Computed values

We ran transition-state theory on ωB97M-V//r2SCAN+rVV10 on RuO4 adsorbed on chlorinated monoclinic HfO2(-111), with 2.3 terminal Cl and 6.9 bridging Cl per nm² (1.31 nm² cell, gas at 10 Pa) (remark: not checked against measurements; includes the strain of a crowded layer) and found that its log10 of the equilibrium fractional coverage by the intact molecule, ignoring reactions (250 °C) is -8.2.